Computed values

- zircon (ZrSiO$_4$), $\mathrm{Sr_{Si}}$: DD-RSH-CAM (remark: this charge state isn't settled) nearest-neighbor Sr-O distance (charge state 0) 2.19 Å, Sr displacement from the ideal lattice site, charge state 0 0.77 Å, nearest-neighbor Sr-O distance (charge state -2) 2.15 Å, Sr displacement from the ideal lattice site, charge state -2 0.81 Å
- YAG (Y$_3$Al$_5$O$_{12}$) (Ia-3d, no. 230), $\mathrm{Sr_{Y}}$: HSE nearest-neighbor Sr-O distance (charge state +1) 2.39 Å, Sr displacement from the ideal lattice site, charge state +1 0.05 Å, nearest-neighbor Sr-O distance (charge state -1) 2.43 Å, Sr displacement from the ideal lattice site, charge state -1 0.00 Å
- ordered Hf$_{0.5}$Zr$_{0.5}$O$_2$ (P-1, no. 2), $\mathrm{Sr_{Zr}}$, atomically ordered alloy: DD-RSH-CAM nearest-neighbor Sr-O distance (charge state +1) 2.25 Å, Sr displacement from the ideal lattice site, charge state +1 0.25 Å, nearest-neighbor Sr-O distance (charge state 0) 2.27 Å, Sr displacement from the ideal lattice site, charge state 0 0.19 Å, nearest-neighbor Sr-O distance (charge state -2) 2.27 Å, Sr displacement from the ideal lattice site, charge state -2 0.10 Å